When the etch step (*O)3SiF + CF2(g) → (*O)2SiF-CF2-*O (CF2 inserting into the Si-O back bond) on SiO₂ (amorphous, F coverage 4.1 nm⁻²) (at a site with one Si that starts bonded to F at 1.56, O at 1.61, O at 1.62 and O at 1.64 Å, whose 1.62 Å bond breaks, 1.45 nm² cell) is calculated with RPBE//r2SCAN+rVV10 (remark: r2SCAN+rVV10 missed its lab check on barriers; one patch of a glass that a learned potential made; one site of one small amorphous model; the surface is metastable, as it has a lower form), the Ea (from the adsorbed state) is 0.44 eV, the transition state energy ETS referenced to the free reactants is 0.72 eV, the reverse barrier is 1.67 eV and the overall Ea (max. rise from any state to a later state) is 0.72 eV.